Simulation summary

GGA-PBEsol predicts that TaPd$_2$In (P4/mmm) has a lowest zone-center optical phonon frequency (negative if imaginary) of 78.12 cm⁻¹.
SevenNet-l3i5 (machine-learned potential) gives Co$_4$PtSi$_5$ (P4/m) a lowest zone-center optical phonon frequency (negative if imaginary) of -41.83 cm⁻¹.
MACE-MPA-0 (machine-learned potential) gives YZr$_2$Au$_4$Zn (R-3m) a lowest zone-center optical phonon frequency (negative if imaginary) of 37.56 cm⁻¹.
MACE-MPA-0+D3(BJ) (machine-learned potential) gives YSiTe$_3$ (P-31m) a lowest zone-center optical phonon frequency (negative if imaginary) of 21.60 cm⁻¹.
EAM (force field) gives CoPt$_2$Cu (P4/mmm) a lowest zone-center optical phonon frequency (negative if imaginary) of 79.36 cm⁻¹.
r²SCAN gives Mg$_3$Be$_2$Se$_2$Te$_3$ (Imm2) a lowest zone-center optical phonon frequency (negative if imaginary) of 32.84 cm⁻¹.
r²SCAN+D3(BJ) gives C$_8$H$_4$Cl$_2$N$_2$ (C2/c) (pressure: 2 GPa) a lowest zone-center optical phonon frequency (negative if imaginary) of 51.63 cm⁻¹.
GGA-PBEsol predicts that Nb$_2$Co$_4$Si$_3$ (P-3m1) has a lowest zone-center optical phonon frequency (negative if imaginary) of -166.7 cm⁻¹.
PET-MAD-S 1.6 (machine-learned potential) predicts that YSc$_4$AlN$_6$ (P2/m) has a lowest zone-center optical phonon frequency (negative if imaginary) of -51.36 cm⁻¹.
MACE-MPA-0 (machine-learned potential) predicts that ScW$_5$ (C2/m) has a lowest zone-center optical phonon frequency (negative if imaginary) of 120.4 cm⁻¹.
MACE-MPA-0 (machine-learned potential) gives CrTi$_2$ZrN$_4$ (R3m) a lowest zone-center optical phonon frequency (negative if imaginary) of 109.8 cm⁻¹.
HSE06 gives TaCo4Au (F-43m) (remark: doubtful) a lowest zone-center optical phonon frequency (negative if imaginary) of -195.1 cm⁻¹.
GGA-PBEsol gives ScAl6BN8 (P3m1) a lowest zone-center optical phonon frequency (negative if imaginary) of 51.52 cm⁻¹, an average electronic part of the relative permittivity of 5.097, a directionally averaged long-wavelength refractive index of 2.258 and a refractive index difference n$_e$ − n$_o$ of -0.035.
MACE-MPA-0 (machine-learned potential) gives SrPtO$_3$ (Imma) a lowest zone-center optical phonon frequency (negative if imaginary) of 13.96 cm⁻¹.
GGA-PBEsol predicts that Ir$_2$Tl$_5$ (C2/c) has a lowest zone-center optical phonon frequency (negative if imaginary) of 28.30 cm⁻¹.
GGA-PBEsol gives Ba$_2$ScTaO$_6$ (Pmm2) (remark: doubtful) a lowest zone-center optical phonon frequency (negative if imaginary) of -41.64 cm⁻¹, an average electronic part of the relative permittivity of 5.138 and a directionally averaged long-wavelength refractive index of 2.267.